We ran rev-vdW-DF2 on monoclinic Sn2CdO2Br2 (C2/m) and found that its formation energy is -1.28 eV/atom.

We ran MS1 on monoclinic C7H4BrNS (P2_1) (remark: doubtful) and found that its directionally averaged hole effective mass (harmonic mean) is 5.121 m_e.

We ran WC on PuIn2 (Fd-3m) and found that its magnetic moment is 1.96 μB per atom.

When trigonal MoW5N6 (P3m1) is calculated with MACE-MPA-0 (machine-learned potential), the single-crystal elastic constant C44 is 46.57 GPa, the Poisson's ratio (Hill) is 0.364, the polycrystalline longitudinal sound velocity is 4.546 km s⁻¹, the transverse sound velocity vt of the polycrystalline aggregate is 2.101 km s⁻¹ and the Debye temperature ΘD from the average sound velocity is 309.1 K.